Calculations on the band of the Si-O stretch of OH bonded to Si (mixed with the bend of OH bonded to Si; motion of the slab's own bonds; the lower in wavenumber of 2 such; one mode per cell) at the reacting site after the step O-SiMe3* + AlMe3 → O-AlMe2* + SiMe4 (earlier: SiMe3(NMe2) binds at O-H and loses NMe2 as HNMe2) on Q³ α-cristobalite SiO$_2$(101) surface (4.9 SiOH nm⁻²) (cell area 1.6 nm²) with PBEsol (remark: not checked against measurements; the product may have lower forms; rough, from few k-points) yield a total in-plane IR intensity per cell (both components added) of 62 km/mol.
With rev-vdW-DF2, we obtain for the band of the antisymmetric Si-C stretch of C bonded to four Si (mixed with the Si-Cl stretch of Cl bonded to Si; the lower in wavenumber of 2 such; one mode per cell) at the reacting site after the step SiH2Cl2(g) → SiH2Cl* + Cl* (at the two atoms of one dimer (bare Si and bare C)) on otherwise H-terminated Si(001)-2×1 (cell area 2.4 nm²) (remark: not checked against measurements; the product may have lower forms) an IR intensity per cell with the field normal to the surface of 29 km/mol.
With rev-vdW-DF2, we obtain for the band of the antisymmetric N-H stretch of weakly hydrogen-bonded NH2 bonded to Hf and Si (mixed with the N-H stretch of weakly hydrogen-bonded NH bonded to two Si; one mode per cell) at the reacting site after the step N-H* + Hf(NMe2)4 → N-Hf(NMe2)3* + HNMe2 on β-Si3N4(0001) with 6.0 NH2 and 6.0 NH per nm² (1.5 nm² cell) (remark: not checked against measurements; the product may have lower forms) an IR intensity per cell with the field normal to the surface of 4.0 km/mol.
Calculations on the band of the antisymmetric Si-C stretch of CH3 bonded to Ru and Si (one mode per cell) at the reacting site after the step SiHMe3 → SiMe3* + H* on bare Ru(0001) (1.0 nm² cell) with r2SCAN+rVV10 (remark: not checked against measurements; the product may have lower forms) yield an IR intensity per cell with the field normal to the surface of 0.0 km/mol.
With rev-vdW-DF2, we obtain for the band of the bend of OH bonded to two Hf (the lower in wavenumber of 2 such; 3 modes per cell) at the reacting site before the step O-H* + TiCl4 → O-TiCl3* + HCl on hydroxylated m-HfO$_2$(-111) surface (OH coverage: 2.3 nm⁻² terminal, 2.3 nm⁻² bridging) (cell area 1.3 nm²) (remark: not checked against measurements) an IR intensity per cell with the field normal to the surface of 69 km/mol.